First-principles data

HfCl₄* dissociation to HfCl₃* + Cl* on the HfN(100) surface exposing both Hf and N was studied in rev-vdW-DF2 (remark: the program warned about an electronic state), where its length of the breaking Hf-Cl bond in the transition state equals 3.70 angstrom, its ν_imag of the transition state (magnitude, slab frozen) equals 74 1/cm, its transition-state net Bader charge of the adsorbate equals -1.20 e and its zero-point energy contribution to the forward activation barrier equals -0.02 eV.

A Cl atom (bonded to B) of intact adsorbed BCl3 on Ir(111), with a quarter layer of O in fcc hollows (2×2) (coverage 0.98 per nm²) was studied in r2SCAN+rVV10 (remark: partly dissociated, with a bond stretched by over 18%; a bond of the surface opens), where its Cl-B bond distance equals 1.77 angstrom and its vertical distance above the highest heavy atom of the adsorbate-free surface equals 3.4 angstrom.

the Σ7 (111) twist grain boundary in fcc Al was studied in PBEsol + Landauer transport (remark: the same calculation in r2SCAN missed its lab check), where its specific resistance (resistance × area) equals 0.241 fΩ m², its mean electron reflectance equals 26.2 % and its areal Landauer conductance equals 1.087 ×10¹⁵ S/m².

A surface O atom (bonded to Si, and to Ta of the adsorbate; 0.1 Å above the adsorbate-free surface's top heavy atom) beside the adsorbed product of the step O-H* + Ta(NMe2)5 → O-Ta(NMe2)4* + HNMe2 on α-cristobalite SiO2(101) with 4.9 single silanols per nm² (coverage 0.61 per nm²) was studied in PBEsol ΔSCF on r2SCAN+rVV10 geometries (remark: its lab check passed, but had no case like this; the product may have lower forms), where its O 1s BE (vs. E_vac of the adsorbate-free surface, one-point calibration to experiment) equals 536.07 eV and its O 1s BE shift from the substrate signal equals -1.88 eV.

Within DD-RSH-CAM, a substitutional Li impurity at the Si site (LiSi) in 4H-SiC (lattice site of multiplicity 2 and Wyckoff letter a, bonded to 4 C, bond lengths averaging 1.88 Å) is found to have a Li–C nearest-neighbour bond length for charge +1 of 2.09 angstrom, a displacement of Li from the lattice site in charge state +1 of 0.07 angstrom, a Li–C nearest-neighbour bond length for charge 0 of 2.07 angstrom, a displacement of Li from the lattice site in charge state 0 of 0.06 angstrom, a Li–C nearest-neighbour bond length for charge -1 of 1.95 angstrom and a displacement of Li from the lattice site in charge state -1 of 0.12 angstrom.

Within harmonic transition-state theory on optB88-vdW//rev-vdW-DF2, the reaction MoO((CH3)3CN)* → MoO* + (CH3)3CN* on Mo(110) (remark: the same calculation in rev-vdW-DF2 missed its lab check on barriers; no saddle, and the path may rise further) is found to have a log10 of the site-normalized backward rate constant in s⁻¹ at unit coverages, 300 °C of 10.5.

An O atom (bonded to 1 In, 1 Ga and 1 Zn; 3.96 Å from the defect) at interstitial H (charge +1; as a hydroxyl; nearest metals Zn at 2.3 Å, Zn at 2.6 Å, Zn at 2.6 Å, Zn at 2.7 Å and Ga at 2.8 Å) in InGaZnO₄ (amorphous) was studied in LAK on r2SCAN geometries (remark: such values missed their lab check; a learned potential made the glass), where its ¹⁷O quadrupole coupling C_Q (eQV_zz/h) equals 4.41 MHz.

The reaction SiH2(g) → SiH2* (addition to dangling bonds; the Si atom bridges the two sites) at the two atoms of one dimer (bare Ge and bare Ge) on 2×1-reconstructed Ge(001), otherwise H-terminated (surface supercell of 2.56 nm²) was studied in r2SCAN+rVV10 (remark: this method missed its lab check on barriers; no saddle was found), where its E_a (relative to the path's starting point) equals 0.00 eV.

Within PBE0-D3(BJ)/SMD//B3LYP-D4 with no outer waters, the aqueous conversion of [Mg(HPO4)(H2O)5] (octahedral, singlet, ligand bound by 1 phosphoryl O, protonated at phosphoryl O) to [Mg(HPO4)(H2O)4] (octahedral, singlet, ligand bound by 2 phosphoryl O, protonated at phosphoryl O) (balanced by liquid water; ligand, in any protonation state: phosphate) (remark: not checked against measurements) is found to have a standard Gibbs free energy change at 25 °C of 11.7 kJ mol⁻¹.

CH₃C(CH₂)OH* + O* → CH₃C(CH)OH* + OH* on Ru(0001) was studied in r2SCAN+rVV10//rev-vdW-DF2 (remark: the same calculation in rev-vdW-DF2 missed its lab check), where its activation energy E_a (reference: reactants adsorbed separately) equals 1.45 eV.

the isolated neutral Ne–Tc diatomic system (state: lowest found, energy reference: free atoms) was studied in scalar-relativistic Hartree-Fock (remark: not checked against measurements), where its interaction potential at an internuclear distance of 1.1 Å equals 49.10 eV, its interaction potential at an internuclear distance of 1.2 Å equals 32.75 eV, its interaction potential at an internuclear distance of 1.3 Å equals 21.99 eV, its interaction potential at an internuclear distance of 1.4 Å equals 15.04 eV, its interaction potential at an internuclear distance of 1.5 Å equals 10.34 eV and its interaction potential at an internuclear distance of 1.6 Å equals 6.951 eV.

the aqueous cleavage of the B-O bond of B(OH)F-OSi(OH)3 (a cluster model of borosilicate glass) by HF with H3O⁺ (3 further explicit waters, etchant at 1 mol/L, its parts already together, associative path) was studied in PBE0-D3(BJ)/SMD//B3LYP-D4 (remark: this method missed its lab check; rough, as its top isn't a saddle), where its activation free energy at 25 °C (largest rise from the reactants or any earlier minimum, on or off the pathway) equals 44.7 kJ mol⁻¹ and its common logarithm of the transition-state theory (TST) rate per bond per second with 1 molar pre-associated etchant at 25 °C equals 5.0.